Calculated properties

crystal	space group	case	theory	remark	result
the gas-phase reaction Si3H8 + NH3 → SiH(SiH3)2(NH2) + H2	-	-	r2SCAN-D4//PBE0-D3(BJ)	-	molar enthalpy of reaction, Δ_rH_m, at 298 K -22.9 kJ/mol
zinc-blende silicon carbide	-	Ge_C, charge-neutral	r2SCAN + T-matrix and Boltzmann transport	this method missed its lab check; may not be converged in the phonon mesh; rough, as it's largely extrapolated to long waves	lattice thermal conductivity at 300 K for a defect concentration of 1 × 10²¹ cm⁻³ 89.4 W/(m·K)
process GaClBr(g) + e⁻ → GaCl(g) + Br⁺(g) + 2e⁻	-	-	r2SCAN-D4//ωB97X-D3(BJ)	not checked against measurements	thermochemical onset at 0 K 13.55 eV
Al-terminated θ-CuAl2(110) / 4 atomic planes of bcc W(110) / Al-terminated θ-CuAl2(110) junction	-	bottom layer first, near-coincidence cell with 4, 11 and 4 surface unit cells, strain no more than 3%, twist angles between neighbouring crystals' close-packed directions θ1 = 14°, θ2 = 14°	RPBE	the same calculation in r2SCAN missed its lab check; an idealized interface; a lower structure may exist	ideal work of adhesion between the tungsten layer and the CuAl2 above it 2.96 J m⁻²
Al	Fm-3m	Pt on Al's site at the intrinsic stacking fault on (111)	r2SCAN (VASP)	this method missed its lab check	Δγ per 1% of sites (dilute random solution estimate) 5.3 mJ/m²
non-crystalline In2O3	-	O atom (bonded to 4 In; 2.80 Å from the defect) at an O vacancy holding two H (charge 0; as two H on metals; the missing O was bonded to 4 In; nearest metals In at 2.1 Å, In at 2.4 Å, In at 2.7 Å, In at 2.8 Å and In at 3.5 Å)	HSE06 on r2SCAN geometries	such values missed their lab check; a learned potential made the glass; includes a lasting rearrangement of the glass	electric quadrupole coupling constant C_Q of the O-17 nucleus -2.47 MHz
amorphous In-Ga-Zn-O (In:Ga:Zn = 2:3:1)	-	O atom (bonded to 2 Ga and 1 Zn; 2.38 Å from the defect) at an O vacancy holding two H (charge +2; as one H on metal and a hydroxyl; the missing O was bonded to 1 In and 2 Ga; nearest metals Ga at 2.0 Å, In at 2.0 Å, Ga at 2.5 Å, Zn at 3.5 Å and Ga at 3.5 Å)	HSE06 on r2SCAN geometries	such values missed their lab check; a learned potential made the glass	electric quadrupole coupling constant C_Q of the O-17 nucleus 5.55 MHz
gas-phase dissociative electron attachment e⁻ + Mg(OH)(OiPr) → Mg(OiPr) + OH⁻	-	-	CCSD(T)//ωB97X-D3(BJ)	not checked against measurements	thermochemical onset at 0 K 2.93 eV
pseudomorphic Co on Cu(100)	-	-	r2SCAN+rVV10	this method missed its lab check on wetting	average energy per atom to desorb the whole first monolayer as free atoms 4.40 eV; energy of the substrate-capped first monolayer relative to the uncapped overlayer, per film atom -0.15 eV
decomposition RhCl(PF3)* → Rh(PF3)* + Cl* over MnP-structured RhSi (011), Si termination, axes b < a < c	-	-	RPBE//rev-vdW-DF2	-	activation energy (Ea) relative to the adsorbed reactant state 0.25 eV
bare Co(0001)	-	surface Co atom (bonded to H and 9 Co, and to S of the adsorbate; 0.1 Å above the adsorbate-free surface's top heavy atom) beside reacted BuSH (split into C4H9S (on Co) and H (on Co)), coverage 1.19 per nm²	r2SCAN ΔSCF on r2SCAN+rVV10 geometries	its lab check passed, but had no case like this; other products may be lower; about the mean of a spin-split line	Co 2p3/2 binding energy shift relative to the substrate peak -0.12 eV; Co 2p3/2 BE shift from the substrate line (initial-state part only) -0.17 eV; ΔBE_final(Co 2p3/2) vs. substrate peak 0.05 eV
amorphous In-Ga-Zn-O (In:Ga:Zn = 2:2:1)	-	O atom (of a hydroxyl; neighbours Ga at 1.91 Å (which has 5 O), Zn at 2.08 Å (5 O); H at 0.971 Å; 0.97 Å from the defect) at interstitial H (charge +1; as a hydroxyl; nearest metals Ga at 2.4 Å, Zn at 2.5 Å, Ga at 2.5 Å, Ga at 2.8 Å and In at 2.9 Å), broadened by 1 eV, energy scale aligned to the experimental peak of ZnO	r2SCAN with a full core hole	such values missed their lab check; a learned potential made the glass; includes a lasting rearrangement of the glass	location of the 5th of 5 maxima in the O K-edge absorption cross-section 547.2 eV